Simulation summary

Within HSE06, Zn on Si's site next to Zn on Si's site in diamond cubic Si (Fd-3m) (charge 0, spin 1, about D3d symmetry, nucleus: Si with 4 Si at 2.36 Å, 4.42 Å from the atom with the most spin, mean of 6 alike) (remark: the ground state is unsure; probably depends on the cell's size; the isotropic part lacks core polarization) is found to have a ²⁹Si HFC Axx (principal value of smallest magnitude) of 0.38 MHz, a median-magnitude eigenvalue of A(²⁹Si) of 1.03 MHz and a ²⁹Si A-tensor eigenvalue of greatest magnitude of 1.05 MHz.